CaIn2Ge (P4/mmm)
functional: r²SCAN
hyperbolic bandwidth: 0.00 eV
⟨ε2^inter⟩ (800–2500 nm): 28

CaZnAl2 (Cmcm)
functional: r²SCAN
hyperbolic bandwidth: 0.00 eV
⟨ε2^inter⟩ (800–2500 nm): 34

Cu2NiSn (Pmmn)
functional: r²SCAN
hyperbolic bandwidth: 0.00 eV
⟨ε2^inter⟩ (800–2500 nm): 26

CaHfCu10 (Pmmm)
functional: r²SCAN
hyperbolic bandwidth: 0.00 eV
⟨ε2^inter⟩ (800–2500 nm): 45

Sc6PtAs2 (P-62m)
functional: r²SCAN
hyperbolic bandwidth: 0.00 eV
⟨ε2^inter⟩ (800–2500 nm): 27

Sr3Rh7P2 (R-3m)
functional: r²SCAN
hyperbolic bandwidth: 0.00 eV
⟨ε2^inter⟩ (800–2500 nm): 38

MgZn2Al3 (Immm)
functional: r²SCAN
hyperbolic bandwidth: 0.00 eV
⟨ε2^inter⟩ (800–2500 nm): 53

Sc5Pd3 (P63/mcm)
functional: r²SCAN
hyperbolic bandwidth: 0.00 eV
⟨ε2^inter⟩ (800–2500 nm): 45